DFT results

According to HSE06 on r2SCAN geometries, an O atom (bonded to 2 Ga and 2 Zn; to 1 Ga and 3 Zn without the defect; 3.64 Å from the defect) at interstitial H (charge -1; as a hydroxyl; nearest metals Zn at 2.4 Å, Ga at 2.5 Å, Ga at 2.5 Å, In at 2.7 Å and Zn at 3.2 Å) in a-InGaZnO4 (remark: such values missed their lab check; a learned potential made the glass; metals trap two of the electrons, and in HSE06 such forms are almost never as stable as charge +1; includes a lasting rearrangement of the glass; the sign means little, as η is near 1) has a nuclear quadrupole coupling constant C_Q of ¹⁷O of 3.41 MHz.